First-principles data

| formula | space group | system | method | remark | result |
|---|---|---|---|---|---|
| ordered HgS₀.₆Se₀.₄ | I4̄m2 | - | Stillinger-Weber (force field) | - | volume 26.3 Å³/atom |
| CrNbS₄ | - | two-dimensional crystal | DFT (PBE) | not the ground state | magnetic moment 0.46 μB/atom |